Task: estimate the HSE06 result for a neutral vacancy on the Ge sublattice (VGe) (site 5 of 10) in SnGe10Si [Cm] (supercell of 36 atoms).
Answer: calculated HOMO-LUMO energy gap ΔEHL 0.000 eV